Formula	Space group	Functional	Bulk resistivity at room temperature [uOhm cm]
intermetallic RuPt$_2$Ag	#123	GGA-PBEsol	13.0
HfTaCS	#187	r²SCAN	32.7